First-principles data

Task: estimate the HSE06-D3(BJ)//r2SCAN+rVV10 result for the reaction In(CH3)3(g) + NH2* → NH(In(CH3)2)* + CH4(g) (exchange with a surface group; the two bonds swap partners) at a surface Al atom on H-passivated AlN(0001), except at the reaction site (75% H coverage of the top-layer atoms, H bonded to a neighbouring Al, lateral cell area 1.00 nm²) (remark: not checked against measurements; a lower path may exist; other bonds change too; the surface rearranged as it relaxed).
Answer: activation barrier (from the start of the path) 2.25 eV, transition-state energy (relative to the separated reactants) 0.10 eV and reverse barrier (from the adsorbed products) 2.62 eV